compound; space group; system; theory; remark; substitution energy E_sub [eV]
La3YO6; P3m1; F substituting for O (site 4 of 6), 1 in 18; SevenNet-l3i5 (machine-learned potential); -; -0.2
ZnHg₄Te₅; Cm; As_{Te} (site 5 of 5), 1 out of 15; PW91; doubtful: it includes the strain energy of another functional's geometry; 0.6